Computed values

Q: What does WC give for A15 W3Si?
A: The calculated VBM–CBM gap is 0.0 eV.
In experiments on it, the band gap is 0 eV (A15, a metal, no gap).

Q: What does GGA-PBEsol give for a neutral Rh-on-Co antisite in Rh2CoAl3 (P4/mmm) (24-atom cell)?
A: The density of states within about 0.4 eV of the Fermi energy is 0.329 states/eV per atom, the spin polarisation near the Fermi level is 3.23 %, the total spin magnetic moment of the cell is 0.369 Bohr magnetons and the highest spin magnetic moment among all atomic sites is 0.189 Bohr magnetons.

Task: estimate the rVV10 result for a neutral Te vacancy (site 3 of 7) in monoclinic ordered W0.25Mo0.75S0.25Te1.75 (No. 8) (24 atoms per supercell, pure elements as reference).
Answer: defect formation energy 2.9 eV

Task: estimate the WC result for the (010) surface of Pd2Au3Sn2 (C2/m) (8.7 Å film).
Answer: electron work function 4.5 eV

Q: What does vdW-DF2 give for tetragonal GaZnTiZr(100) (No. 119) (4.1-Å-thick slab)?
A: The density of states within about 0.2 eV of the Fermi energy is 1.913 states/eV per atom.

Q: What does GGA-PBEsol give for a (101) film of ScAgAs2 (about 11 Å thick (on the ordered crystal's own axes), with Pd for the outermost Ag)?
A: The electron work function is 3.8 eV.

Q: What does HSE06 hybrid DFT give for monoclinic ordered Ba0.5Sr0.25Ca0.25Te (No. 10)?
A: The cell parameter a is 8.316 angstrom, the lattice constant b is 4.802 angstrom, the c lattice constant is 8.325 angstrom and the lattice angle β of the conventional cell is 109.4 degrees.

Task: estimate the r2SCAN+rVV10 result for a substitutional Co impurity at the Al site in orthorhombic K2H2AlOF5 (No. 63) (substituted fraction x = 1/4) (remark: doubtful: it relaxed to a cell whose proportions differ from the given one's by over 8%).
Answer: total spin magnetic moment of the cell 4 Bohr magnetons and highest spin magnetic moment among all atomic sites 3.162 Bohr magnetons